DFT results

Within MACE-MPA-0 (machine-learned potential), Co6Sn5Al intermetallic (Cmmm, no. 65) (remark: without LO-TO splitting) is found to have a highest-frequency Γ mode without LO–TO splitting of 259 cm-1. Within PET-OMat-S (machine-learned potential), lead phosphide (Pb3P4) (P-43m, no. 215) is found to have an incompressibility of 31 GPa. L12 PuAl3 was studied in WC, where its density of states within about 0.4 eV of the Fermi energy equals 1.054 states/eV per atom and its highest spin moment of any atom equals 4.939 μ_B. zinc iron germanide (Zn2Fe3Ge) (R-3m, no. 166) (120° spin structure) was studied in PBEsol, where its total magnetic moment per atom equals 0.00 μB/atom.